Within SevenNet-0+D3(BJ) (machine-learned potential), Zr2SnS5Se [P3m1] is found to have an isotropic shear modulus μ (Hill approximation) of 23.93 GPa, a modulus of elasticity (Hill average) of 61.20 GPa, an elastic modulus C11 of 120.6 GPa, an elastic modulus C12 of 40.45 GPa, an elastic modulus C13 of 19.38 GPa and an elastic modulus C33 of 54.78 GPa. NbPdSi [P6_3/mmc] was studied in SevenNet-0 (machine-learned potential), where its isotropic shear modulus μ (Hill approximation) equals 55.24 GPa, its modulus of elasticity (Hill average) equals 151.5 GPa, its elastic modulus C11 equals 313.4 GPa, its elastic modulus C12 equals 207.6 GPa, its elastic modulus C13 equals 147.7 GPa and its elastic modulus C33 equals 208.0 GPa. Within LDA, CdGePBi [I2_12_12_1] is found to have an isotropic shear modulus μ (Hill approximation) of 22.75 GPa, a modulus of elasticity (Hill average) of 59.92 GPa, a Hill-averaged Poisson ratio of 0.317, an isotropic aggregate VP of 3.575 km/s, a shear sound speed (polycrystalline) of 1.852 km/s and a Debye temperature (elastic) of 206.8 K. Within PET-OMAD-S (machine-learned potential), Ta2TiC3 [I4/mmm] is found to have an isotropic shear modulus μ (Hill approximation) of 169.9 GPa, a modulus of elasticity (Hill average) of 426.8 GPa, an elastic modulus C11 of 508.6 GPa, an elastic modulus C12 of 246.3 GPa, an elastic modulus C13 of 123.7 GPa and an elastic modulus C33 of 618.1 GPa. Within LDA+U, Cd6TiO8 [Fm-3m] is found to have an isotropic shear modulus μ (Hill approximation) of 48.10 GPa, a modulus of elasticity (Hill average) of 130.1 GPa, an elastic modulus C11 of 211.2 GPa, an elastic modulus C12 of 114.2 GPa and an elastic modulus C44 of 47.84 GPa. Within SevenNet-0 (machine-learned potential), V2Pt3Pd [Pmm2] is found to have an isotropic shear modulus μ (Hill approximation) of 52.23 GPa, a modulus of elasticity (Hill average) of 145.1 GPa, a Hill-averaged Poisson ratio of 0.390, an isotropic aggregate VP of 4.392 km/s, a shear sound speed (polycrystalline) of 1.868 km/s and a Debye temperature (elastic) of 256.8 K. BeZnB [F-43m] was studied in SevenNet-l3i5 (machine-learned potential), where its isotropic shear modulus μ (Hill approximation) equals 51.80 GPa, its modulus of elasticity (Hill average) equals 137.9 GPa, its elastic modulus C11 equals 208.8 GPa, its elastic modulus C12 equals 99.36 GPa, its elastic modulus C44 equals 49.93 GPa and its Hill-averaged Poisson ratio equals 0.331. Within PET-MAD-S 1.6 (machine-learned potential), Ca3NF3 [P21/m] is found to have an isotropic shear modulus μ (Hill approximation) of 41.76 GPa, a modulus of elasticity (Hill average) of 104.0 GPa, a Hill-averaged Poisson ratio of 0.246, an isotropic aggregate VP of 6.445 km/s, a shear sound speed (polycrystalline) of 3.742 km/s and a Debye temperature (elastic) of 498.9 K.